DFT results

When the W Σ3(112) grain boundary with Si substituted at the loose site is calculated with PET-MAD (a learned potential), the segregation energy per defect is -0.68 eV and the excess volume is 1.11 Å.
When a Σ5(310) GB in Cu with interstitial S at site 1 is calculated with r2SCAN, the segregation energy per defect is -0.735 eV, the boundary energy is 0.386 J/m², the excess volume is 0.894 Å and the specific resistance is 0.9166 fΩ m².
We ran r2SCAN on Se for Si in plane 3 (site 3, with 1 Ge and 3 Si as neighbours) at a contact of amorphous Ti0.50(Si,Ge)0.50 on Si0.5Ge0.5, wide sample 3 and found that its volume added by the dopant is 5.55 Å³, its energy left once the dopant is taken out is 0.0014 eV and its volume change left once the dopant is taken out, in size is 0.32 Å³.
When sample 3 of the contact of amorphous Ti$_{0.33}$Si$_{0.67}$ on silicon with Si replaced by B at plane 3, site 2 (4 Si neighbours) is calculated with HSE06 + SOC, the segregation energy from the bulk is -0.534 eV and the shift of the electron barrier is 0.803 eV.
When SiHF insertion into H$_{3}$Si-PH$_{2}$ is calculated with OrbMol (a learned potential, on PBE0 structures), the binding energy of the complex is 43.21 kJ/mol, the insertion barrier is 37.27 kJ/mol and the reaction energy is -177.97 kJ/mol.
We ran MP2 (Psi4) on COF$_{2}$ release from HF$_{2}$Si-OCF$_{3}$ and found that its barrier is 1.320 eV and its reaction energy is -0.225 eV.
When O adsorbed on monolayer Al on Pt/Ti(0001) under +5% strain is calculated with HSE06 (our DFT code, free layers: 2, k points: 12, layers: 4), the O adsorption energy at 1/4 ML is -4.63 eV, the O adsorption energy from 1/4 to 1/2 ML is -4.41 eV, the O adsorption energy from 1/2 to 1 ML is -5.16 eV and the change in work function at 1/4 ML is -0.24 eV.
When atomic oxygen on a -3% strained Pd(111) surface is calculated with PET-MAD (a learned potential), the O adsorption energy at 1/4 ML is -2.05 eV, the O adsorption energy from 1/4 to 1/2 ML is -1.26 eV, the O adsorption energy from 1/2 to 1 ML is 0.266 eV and the upright O vibration at 1/4 ML is 489 cm⁻¹.
When sample 17 of the contact of amorphous Ti$_{0.50}$Si$_{0.50}$ on silicon with Si replaced by P at plane 5, site 1 (4 Si neighbours) is calculated with a tunnelling model on r²SCAN (VASP, relaxed, k points: 6), the log10 of the contact resistivity in Ω cm² is -9.53.
We ran r²SCAN (VASP) on oxygen on a monolayer of Os on Ru on Os(0001) at -1.3% strain and found that its O adsorption energy at 1/4 ML is -2.55 eV, its O adsorption energy from 1/4 to 1/2 ML is -2.18 eV, its change in work function at 1/4 ML is 0.07 eV and its upright O vibration at 1/4 ML is 528 cm⁻¹.
We ran PET-MAD (a learned potential) on N hopping along Si¹⁺-Al(for Si³⁺)-O at a Si(111)/SiO2 interface, model A (entry 29: Si-Si 2.34 Å, Si-O-Si 136°) at -1.2% strain and found that its formation energy relative to the atom in crystalline Si is -2.87 eV and its energy change in the hop is 6.75 eV.
When Se hopping along Si⁰-Si²⁺-O at a Si(001)/SiO2 interface, model B (entry 21: Si-Si 2.35 Å, Si-O-Si 142°) at -1.5% strain is calculated with r²SCAN (CP2K, on a learned potential's structure), the energy change in the hop is 2.56 eV and the migration barrier is 3.56 eV.